Calculated properties

SrVF7 (P2_1/m) by PBE+U => lattice constant a 4.882 Å, unit cell dimension b 7.232 Å, lattice parameter c 6.694 Å, lattice parameter β (conventional cell) 95.30 °
Zr5NiPb3 (P6_3/mcm) by DFT-PBE => lattice constant a 8.777 Å, lattice parameter c 5.931 Å
BiInTa2Se8 (P2) by PBE+D3(BJ) => lattice constant a 5.857 Å, unit cell dimension b 7.862 Å, lattice parameter c 6.453 Å, volumetric mass density 7.363 g cm⁻³, mean NN distance 2.618 Å, lattice parameter β (conventional cell) 90.86 °
MoSn2S6 (R-3) by rev-vdW-DF2 => lattice constant a 6.396 Å, lattice parameter c 16.46 Å, volumetric mass density 4.491 g cm⁻³, mean NN distance 2.466 Å
TiNbAl6 (C2/m), -2% biaxial strain in the (100) plane by DFT (LDA) => lattice constant a 9.362 Å, unit cell dimension b 3.710 Å, lattice parameter c 7.427 Å, volumetric mass density 4.246 g cm⁻³, mean NN distance 2.618 Å, shortest Ti–X distance (X in the first shell) 2.605 Å
zinc-blende GaSb (F-43m) by DFT (LDA) => lattice constant a 6.044 Å, volumetric mass density 5.760 g cm⁻³, mean NN distance 2.617 Å, shortest Sb–X distance (X in the first shell) 2.617 Å, d_max from Sb to its first coordination shell 2.617 Å; vs observed: a = 6.095 Å (sphalerite, 298 K), density 5.619 g/cm³ (sphalerite)
Sc2Nb2CN3 (R-3m), -2% biaxial strain parallel to (0001) by DFT-PBEsol => lattice constant a 3.089 Å, lattice parameter c 31.25 Å, volumetric mass density 6.360 g cm⁻³, mean NN distance 2.184 Å, shortest Nb–X distance (X in the first shell) 2.157 Å, d_max from Nb to its first coordination shell 2.180 Å
ordered Ga0.5Al0.5P (P3m1) by DFT-r2SCAN => lattice constant a 3.851 Å, lattice parameter c 12.68 Å, volumetric mass density 3.234 g cm⁻³, mean NN distance 2.362 Å, shortest Al–X distance (X in the first shell) 2.361 Å, d_max from Al to its first coordination shell 2.376 Å
CoAg2Al (P3m1), ferromagnetic by DFT-PBE => lattice constant a 2.851 Å, lattice parameter c 8.732 Å, volumetric mass density 8.151 g cm⁻³, mean NN distance 2.603 Å
MnTaSe2Te2 (P-6m2) by rVV10 (remark: not the ground state) => lattice constant a 3.580 Å, lattice parameter c 13.22 Å, volumetric mass density 7.345 g cm⁻³, mean NN distance 2.669 Å
GdMn2Co9Ni (Imm2) by PBE+U => lattice constant a 4.711 Å, unit cell dimension b 8.323 Å, lattice parameter c 8.352 Å
ordered Sn0.5Si0.25Ge0.25O2 (Immm) by DFT-PBE => lattice constant a 6.068 Å, unit cell dimension b 6.433 Å, lattice parameter c 6.566 Å, volumetric mass density 6.040 g cm⁻³, mean NN distance 1.881 Å, shortest Ge–X distance (X in the first shell) 1.859 Å
Pb2ZrTiO6 (P4mm), +1.2% biaxial strain in the (001) plane by DFT-r2SCAN => lattice constant a 4.062 Å, lattice parameter c 8.328 Å, volumetric mass density 7.848 g cm⁻³, mean NN distance 2.082 Å, shortest O–X distance (X in the first shell) 1.780 Å, d_max from O to its first coordination shell 2.161 Å
Fe2O3 (R-3c) by DFT-PBEsol => lattice constant a 4.691 Å, lattice parameter c 13.18 Å, volumetric mass density 6.333 g cm⁻³, mean NN distance 1.865 Å; vs observed: Fe2O3 (hexagonal, R-3c): density 5.24 g/cm³
CoZnO2 (Cm), -1% biaxial strain parallel to (001) by DFT-PBEsol => lattice constant a 11.75 Å, unit cell dimension b 3.175 Å, lattice parameter c 7.630 Å, volumetric mass density 5.654 g cm⁻³, mean NN distance 1.945 Å, shortest O–X distance (X in the first shell) 1.930 Å
Ti2GeO6 (C222), uniaxial strain ∥ [100]: -1.2% by DFT-PBEsol => lattice constant a 5.591 Å, unit cell dimension b 9.717 Å, lattice parameter c 6.210 Å, volumetric mass density 2.602 g cm⁻³, mean NN distance 1.770 Å, shortest Ge–X distance (X in the first shell) 1.743 Å